{"formula": "BaS", "sg": "P63/mmc", "xc": "PBEsol", "K_0 [GPa]": 45, "experiment": "BaS (Fm-3m): bulk modulus 55.1 GPa (diamond-anvil powder XRD)"}
{"formula": "NiAl₅", "sg": "P-3m1", "xc": "MACE-MPA-0 (machine-learned potential)", "K_0 [GPa]": 91}
{"formula": "TaCo", "sg": "Immm", "xc": "r2SCAN", "K_0 [GPa]": 247}
{"formula": "Sc4Pd4SnPb", "sg": "P4/mnc", "xc": "MACE-MPA-0 (machine-learned potential)", "K_0 [GPa]": 85}
{"formula": "BaMg2Au2", "sg": "I4/mmm", "xc": "PET-OMAD-S (machine-learned potential)", "K_0 [GPa]": 49}
{"formula": "TaCu₂Al₅", "sg": "I4/mmm", "xc": "PBEsol", "K_0 [GPa]": 129}
{"formula": "Ti2Cu2Co2ZnAl", "sg": "P-4m2", "case": "on the lattice of Ti2Ir2Co2ZnAl", "xc": "PBEsol", "K_0 [GPa]": 140}
{"formula": "Nb4Co3", "sg": "P6/mmm", "xc": "r2SCAN", "K_0 [GPa]": 220}
{"formula": "In2Ga5PBi6", "sg": "R3m", "xc": "PET-OMAD-S (machine-learned potential)", "K_0 [GPa]": 40}
{"formula": "Ca₂GeO₄ (dicalcium germanate)", "sg": "I4/mmm", "case": "under 16 GPa", "xc": "HSE06", "K_0 [GPa]": 224}
{"formula": "Ag₅Ga₃", "sg": "C2/m", "xc": "PET-OMat-S (machine-learned potential)", "K_0 [GPa]": 71}
{"formula": "Mg₄Sb₂N", "sg": "I4/mmm", "case": "at the lattice parameters of Mg₄Bi₂N", "xc": "r2SCAN", "K_0 [GPa]": 54}
{"formula": "Pd2Ag", "sg": "I4/mmm", "xc": "PBEsol", "K_0 [GPa]": 172}
{"formula": "Nb₃TiC₂N₂", "sg": "P3m1", "xc": "PET-OMat-S (machine-learned potential)", "K_0 [GPa]": 275}
{"formula": "CuScSe2", "sg": "P3m1", "xc": "r2SCAN", "K_0 [GPa]": 75}
{"formula": "ordered Sr₀.₅Ca₀.₅AuPb", "sg": "P-3m1", "xc": "PET-OMat-S (machine-learned potential)", "K_0 [GPa]": 39}
{"formula": "TaPt₃", "sg": "I4/mmm", "xc": "HSE06", "K_0 [GPa]": 287}
{"formula": "L12 ScIr₃", "sg": "Pm-3m", "case": "under 2 GPa", "xc": "HISS+SOC", "K_0 [GPa]": 290}
{"formula": "MoSn3S6Se2", "sg": "C2/m", "xc": "MACE-MPA-0 (machine-learned potential)", "K_0 [GPa]": 31}
{"formula": "Au₂Al₃Zn", "sg": "Pn-3m", "xc": "PBEsol", "K_0 [GPa]": 110}
{"formula": "MgCo₂In", "sg": "P4/mmm", "xc": "PBEsol", "K_0 [GPa]": 134}
{"formula": "RbCl", "sg": "Fm-3m", "case": "on the lattice of KCl", "xc": "PBEsol", "K_0 [GPa]": 32, "experiment": "unstrained RbCl (rock salt, Fm-3m): bulk modulus 16.16 GPa (300 K, adiabatic, from single-crystal elastic constants, ultrasonic pulse)"}
{"formula": "Co₄Al₃Si", "sg": "R3", "xc": "PET-OMat-S (machine-learned potential)", "K_0 [GPa]": 172}
{"formula": "Na₂PbI₄", "sg": "Imma", "xc": "PBEsol", "K_0 [GPa]": 19}
{"formula": "V₂Fe₂PtNi₃", "sg": "I4mm", "case": "at the lattice parameters of Mn₂Fe₂PtNi₃", "xc": "PET-OMat-S (machine-learned potential)", "K_0 [GPa]": 187}
{"formula": "Cu₈Ga", "sg": "I4/mmm", "xc": "GFN1-xTB (tight binding)", "K_0 [GPa]": 61}
{"formula": "NiPd₂Co", "sg": "I4/mmm", "xc": "PET-OMat-S (machine-learned potential)", "K_0 [GPa]": 159}
{"formula": "LaTiP₂", "sg": "R-3m", "xc": "PBEsol", "K_0 [GPa]": 106}
{"formula": "SrCoIn", "sg": "Pnma", "xc": "PBEsol", "K_0 [GPa]": 58}
{"formula": "Ba₂WTiO₆", "sg": "Fm-3m", "xc": "PBEsol", "K_0 [GPa]": 186}
{"formula": "In₂GaP₂As", "sg": "Immm", "xc": "PBEsol", "K_0 [GPa]": 83}
{"formula": "Hf4MoSi3", "sg": "I4/mcm", "xc": "SevenNet-l3i5 (machine-learned potential)", "K_0 [GPa]": 149}